First-principles data

When (Ta, N) co-substituted perovskite BaTiO₃ (1 Ta on Ti sites and 1 N on O sites per 8 formula units) (minimum-energy arrangement among those tried, cell and ions relaxed to zero stress, Cm, pseudocubic directions a ≤ b ≤ c, single-domain state, fixed cell, 0 K) is calculated with r2SCAN+rVV10 with PBEsol's Born charges and ε∞ (remark: this method missed its lab check; the cell is polar, so this may be a frozen ferroelectric's response), the smallest principal static dielectric constant ε_s,min is 34.6, the principal static dielectric constant ε_2 (ε_1 ≤ ε_2 ≤ ε_3) is 53.4 and the highest principal value of the static permittivity tensor is 64.7. We ran r2SCAN+rVV10 with PBEsol's Born charges and ε∞ on (Ba, Hf) co-substituted perovskite SrTiO₃ (1 Ba on Sr sites and 1 Hf on Ti sites per 8 formula units) (one quasi-random cell, stress-free, space group R3, pseudocubic axes a ≤ b ≤ c, single domain at 0 K and fixed strain) (remark: this method missed its lab check; the cell is polar, so this may be a frozen ferroelectric's response; omits the quantum motion that keeps real SrTiO3 non-polar) and found that its smallest principal static dielectric constant ε_s,min is 68.4, its principal static dielectric constant ε_2 (ε_1 ≤ ε_2 ≤ ε_3) is 114 and its highest principal value of the static permittivity tensor is 114.